Simulation summary

cobalt in Fm-3m, freestanding 1.2-nm-thick (111)-oriented thin film, 6-atomic-layer film with current flowing along [10-1] at 300 K
functional: RPBE on rescaled PBEsol geometries
remark: not checked against measurements
ballistic conductance per unit width G/W: 17.8 G₀/nm
specific ballistic conductance Gb/A: 1.12 ×10¹⁵ S/m²
ballistic conductance per unit area relative to bulk: 0.704
electrical conductivity normalized to the bulk value for the same constant relaxation time: 0.826
percentage of ballistic conductance carried by majority-spin electrons: 46 %

iridium in Fm-3m, freestanding 3.11-nm-thick (111)-oriented thin film, thickness: 14 atomic layers, top-side adsorbate: ordered H at 7.8 atoms/nm², temperature: 300 K, transport direction: [1-21]
functional: PBEsol + non-self-consistent spin-orbit coupling on rescaled r2SCAN geometries
remark: not checked against measurements
G_ball/W (ΔEF = -0.2 eV): 56.0 G₀/nm
G_ball/W (ΔEF = -0.1 eV): 57.0 G₀/nm
G_ball/W (ΔEF = +0.1 eV): 56.2 G₀/nm
G_ball/W (ΔEF = +0.2 eV): 55.4 G₀/nm

titanium nitride in Fm-3m, freestanding 1.8-nm-thick (110)-oriented thin film, 12-atomic-layer film with current flowing along [1-10] at 300 K
functional: r²SCAN
remark: not checked against measurements; magnetic here, unlike the bulk, perhaps spuriously; functionals differ widely on its moments
ballistic conductance per unit width G/W: 17.8 G₀/nm
specific ballistic conductance Gb/A: 0.769 ×10¹⁵ S/m²
ballistic conductance per unit area relative to bulk: 0.612
electrical conductivity normalized to the bulk value for the same constant relaxation time: 0.384
percentage of ballistic conductance from the spin channel that dominates transport: 50 %

cobalt aluminide in Pm-3m, freestanding 1.2-nm-thick (110)-oriented thin film, thickness: 6 atomic layers, top-side adsorbate: ordered F at 8.9 atoms/nm², temperature: 300 K, transport direction: [1-10]
functional: r2SCAN on rescaled PBEsol geometries
remark: not checked against measurements
ballistic conductance per unit width G/W: 5.52 G₀/nm
specific ballistic conductance Gb/A: 0.358 ×10¹⁵ S/m²
ballistic conductance per unit area relative to bulk: 0.943
electrical conductivity normalized to the bulk value for the same constant relaxation time: 0.577
ballistic conductance relative to the clean film along the same crystal direction: 0.842